Calculated properties

| Crystal | Space group | System | Functional | Remark | Result |
|---|---|---|---|---|---|
| Hg-1223 (HgBa2Ca2Cu3O8) | - | biaxial ε∥ = +0.5%, (001) plane | GGA-PBE | doubtful: the average over energy may be far from the value at the Fermi level itself, and can even change the other way | electronic DOS in a window of about ±0.4 eV centered on the Fermi energy 0.155 states/eV per atom |
| RuNiSi2 | P2_1 | - | GGA-PBE | doubtful: it includes the strain energy of another functional's geometry | formation energy per atom -0.54 eV per atom |